r2SCAN+rVV10 gives the band of the Si-H stretch of SiH bonded to three Si (one mode per cell) at the reacting site after the step SnH4(g) → SnH3* + H* (at the two atoms of one dimer (bare Si and bare Si)) on Si(001)-2×1 surface without adsorbates (2.4 nm² cell) (remark: not checked against measurements; this method's intensities are noisy on Si and Ge, and weak ones by twofold or more; the product may have lower forms) an out-of-plane IR intensity per cell of 11 km/mol.